Simulation summary

* Cd8S4SeTe3 (space group Pm), substitutional As on the S site (As_S) (site 2 of 4), 1 in 8: DFT (r2SCAN) lattice constant a 10.50 Å, lattice constant b 4.270 Å, lattice constant c 10.50 Å, mean distance from the doped site to its 4 nearest neighbours 2.585 Å, change in volume per atom 0.280 %
* ZrSiO4 (zirconium orthosilicate) (space group I41/amd), substitutional H on the O site (H_O), 1 in 24: hybrid DFT (HSE06) lattice constant a 6.622 Å, lattice constant c 6.014 Å, mean distance from the doped site to its nearest neighbour 1.469 Å, change in volume per atom 0.927 %
* PdSiS3 (space group C2/m): r2SCAN+rVV10 lattice constant a 14.01 Å, lattice constant b 3.403 Å, lattice constant c 9.092 Å
* tetragonal potassium niobium oxide, substitutional Mg on the K site (Mg_K), 1 in 6: DFT-PBEsol lattice constant a 3.988 Å, lattice constant c 4.019 Å, mean distance from the doped site to its 12 nearest neighbours 2.719 Å, change in volume per atom -0.265 %